Calculated properties

## calcite-type scandium borate, at 3 GPa
DFT-HSE06 results
calculated bandgap: 6.44 eV